Calculated properties

## V2TaNbC4 (space group Pmm2, no. 25)
GGA-PBEsol results
calculated bandgap: 0.00 eV

## In4N3P (space group Cm, no. 8)
HSE06 results
calculated bandgap: 0.00 eV

## Ba3Sn2O7 (space group Cmmm, no. 65), (001) biaxial strain, ε = +1%
DD-RSH-CAM results
calculated minimum direct band gap: 4.862 eV

## CdSbP (space group C2, no. 5), under uniaxial strain of +1.5% in the [100] direction
B3LYP results
minimum optical phonon frequency ω_min at the Γ point (imaginary modes negative): 47.76 cm^-1

## MgGaAl (space group I4mm, no. 107)
r²SCAN results
ΔEf: 0.01 eV atom⁻¹

## AlB4N5 (space group I-4m2, no. 119)
r²SCAN results
mean atomic volume: 6.7 Å3/atom

## Cs2K2OI2 (space group I4/mmm)
r²SCAN results
ΔEf: -1.62 eV atom⁻¹

## LaAuZn (space group P-6m2)
LAK results
near-Fermi-level density of states (DOS, window half-width ≈ 0.2 eV): 0.767 states/eV per atom
Fermi velocity averaged over the Fermi surface: 4.322 10⁵ m/s

## Ba2Cu2SSe2 (space group C2/m, no. 12)
LC-ωPBE results
calculated bandgap: 6.55 eV

## SrSnSSe (space group P4/mmm, no. 123)
GGA-PBEsol results
minimum optical phonon frequency ω_min at the Γ point (imaginary modes negative): -104.3 cm^-1

## α-CO (space group P213)
rVV10 results
remark: doubtful: two programs disagree under rVV10
mean atomic volume: 20.0 Å3/atom

## ScHfNi (space group P4/nmm, no. 129), lattice fixed to that of YHfNi
HSE06 results
calculated bandgap: 0.00 eV

## Ta4Cr3 (space group P6/mmm, no. 191)
HISS+SOC results
calculated bandgap: 0.00 eV

## SrB2PtO6 (space group R-3, no. 148), pressurized to 8 GPa
GGA-PBEsol results
minimum optical phonon frequency ω_min at the Γ point (imaginary modes negative): 127.6 cm^-1
average high-frequency dielectric constant: 4.465
zero-frequency electronic refractive index (directional average): 2.113
birefringence (ne − no): -0.392

## In2Al3GaP4Sb2 (space group Cm, no. 8)
HSE06 results
ΔEf: -0.36 eV atom⁻¹

## K2InF5 (space group P4/mmm, no. 123)
HSE06 results
remark: doubtful
hole conductivity effective mass (directional harmonic mean): 4.051 mₑ

## HgCu4 (space group I4/m, no. 87)
SCAN+rVV10 results
remark: doubtful: it includes the strain energy of another functional's geometry
ΔEf: 0.08 eV atom⁻¹

## Nb2Tl (space group I4/mmm)
r²SCAN results
remark: without LO-TO splitting
highest-frequency Γ mode without LO–TO splitting: 197 cm^-1

## calcium scandate (CaSc2O4) (space group Cmcm, no. 63)
HSE06 results
calculated bandgap: 4.49 eV

## Cd4BeS4Se (space group R3m)
GGA-PBEsol results
remark: without LO-TO splitting
highest-frequency Γ mode without LO–TO splitting: 605 cm^-1

## CdGaSbS (space group R3m, no. 160), (11-20) biaxial strain, ε = -0.8%
HSE06 results
calculated bandgap: 0.90 eV

## ordered Mo1.5W1.5Pt (space group R32, no. 155)
OFR2 results
ΔEf: -0.04 eV atom⁻¹

## CsKPdO2 (space group C2/m)
r²SCAN results
mean distance d_avg of the 17 nearest atoms from the Cs site: 3.339 Å

## KNaCu2Te2 (space group P-3m1, no. 164)
HLE17 results
electron effective mass: 0.17 mₑ

## CaMgSeS (space group Amm2, no. 38), under uniaxial strain of -1.2% in the [010] direction
HSE06+BSE results
Eb^exc of the direct-exciton ground state: 0.418 eV
BSE refractive index at 589 nm: 2.475

## AlLa2Y (space group P4/mmm, no. 123)
OFR2 results
near-Fermi-level density of states (DOS, window half-width ≈ 0.2 eV): 1.379 states/eV per atom
Fermi velocity averaged over the Fermi surface: 2.848 10⁵ m/s

## Hf2NbSe2Te4 (space group P3m1, no. 156)
r2SCAN+D3(BJ) results
near-Fermi-level density of states (DOS, window half-width ≈ 0.2 eV): 0.372 states/eV per atom

## YLuGa2Te6 (space group Cm)
PET-MAD-S 1.6+D3(BJ) (machine-learned potential) results
G_VRH: 13.61 GPa
VRH-averaged elastic modulus E: 34.89 GPa
highest zone-center phonon frequency of the computed cell: 221.7 cm^-1
alloy formation enthalpy from the Cmc21 parent compounds LuGaTe3 and YGaTe3: 0.202 meV/atom
Poisson's ratio νH in the Hill approximation: 0.282

## Ru2Ni4Al3Ge3 (space group I4/mmm, no. 139)
HSE06 results
mean atomic volume: 12.3 Å3/atom

## Nb4VW3Al4 (space group P2/m, no. 10)
r²SCAN results
ΔEf: -0.17 eV atom⁻¹

## Sr6AsN (space group C2/m, no. 12), under uniaxial strain of -3% in the [100] direction
CHGNet 0.3.0 (machine-learned potential) results
remark: without LO-TO splitting
highest-frequency Γ mode without LO–TO splitting: 227 cm^-1

## ZrHfZn (space group I4mm, no. 107)
GGA-PBEsol results
C13: 98.62 GPa
C33: 134.0 GPa
C44: 85.34 GPa
Poisson's ratio νH in the Hill approximation: 0.312
polycrystalline P-wave velocity: 4.296 km/s
polycrystalline transverse sound velocity: 2.243 km/s